AuBa in R-3m, No. 166
functional: PET-OMat-S (machine-learned potential)
modulus of rigidity (Hill average): 6.17 GPa
Young's modulus (Voigt–Reuss–Hill average): 16.97 GPa
elastic stiffness constant C11: 51.44 GPa
elastic stiffness constant C12: 36.75 GPa
elastic stiffness constant C13: 15.73 GPa
elastic stiffness constant C33: 16.88 GPa

CHfSeZr in R3m, No. 160
functional: SevenNet-0 (machine-learned potential)
modulus of rigidity (Hill average): 65.24 GPa
Young's modulus (Voigt–Reuss–Hill average): 169.3 GPa
elastic stiffness constant C11: 220.7 GPa
elastic stiffness constant C12: 76.17 GPa
elastic stiffness constant C13: 92.94 GPa
elastic stiffness constant C33: 309.9 GPa

MoSiTa2 in Ama2, No. 40
functional: DFT (PBEsol)
modulus of rigidity (Hill average): 123.9 GPa
Young's modulus (Voigt–Reuss–Hill average): 315.5 GPa
Poisson's ratio (Voigt–Reuss–Hill average): 0.273
longitudinal wave velocity of the polycrystalline aggregate: 5.543 km/s
speed of sound (shear waves, polycrystal): 3.096 km/s
Debye characteristic temperature from elastic data: 410.6 K

BiCa4ISe2 in I4/mmm, No. 139
functional: PET-OMat-S (machine-learned potential)
modulus of rigidity (Hill average): 23.08 GPa
Young's modulus (Voigt–Reuss–Hill average): 57.12 GPa
elastic stiffness constant C11: 84.67 GPa
elastic stiffness constant C12: 15.42 GPa
elastic stiffness constant C13: 14.01 GPa
elastic stiffness constant C33: 71.10 GPa

BaBiISr in R3m, No. 160
functional: PET-OMat-S (machine-learned potential)
modulus of rigidity (Hill average): 10.34 GPa
Young's modulus (Voigt–Reuss–Hill average): 26.11 GPa
elastic stiffness constant C11: 36.20 GPa
elastic stiffness constant C12: 12.92 GPa
elastic stiffness constant C13: 11.07 GPa
elastic stiffness constant C33: 25.17 GPa

B2CIr2Y in I4/mmm, No. 139
functional: PET-OMat-S (machine-learned potential)
modulus of rigidity (Hill average): 60.29 GPa
Young's modulus (Voigt–Reuss–Hill average): 166.0 GPa
elastic stiffness constant C11: 331.8 GPa
elastic stiffness constant C12: 172.4 GPa
elastic stiffness constant C13: 174.1 GPa
elastic stiffness constant C33: 310.8 GPa

Cu3Zn5 in Cmmm, No. 65
functional: MACE-MPA-0 (machine-learned potential)
modulus of rigidity (Hill average): 29.50 GPa
Young's modulus (Voigt–Reuss–Hill average): 80.24 GPa
Poisson's ratio (Voigt–Reuss–Hill average): 0.360
longitudinal wave velocity of the polycrystalline aggregate: 4.086 km/s
speed of sound (shear waves, polycrystal): 1.913 km/s
Debye characteristic temperature from elastic data: 270.4 K

Co3CrMo2Pt3Ta3 in P-1, No. 2
functional: PET-OMat-S (machine-learned potential)
modulus of rigidity (Hill average): 105.5 GPa
Young's modulus (Voigt–Reuss–Hill average): 272.6 GPa
highest Gamma-point phonon wavenumber of the calculated cell: 249.8 1/cm
mixing enthalpy with respect to Pmmm TaMoCoPt and Pmmm TaCrCoPt: 7.946 meV/atom
Poisson's ratio (Voigt–Reuss–Hill average): 0.292
longitudinal wave velocity of the polycrystalline aggregate: 4.927 km/s